At the r2SCANh level, K2NiP2 (space group Cmcm) shows a theoretical direct gap E_g^dir of 1.53 eV, a D_calc of 2.71 g/cm3 and an E_compound − E_competing phases of -68 meV/atom.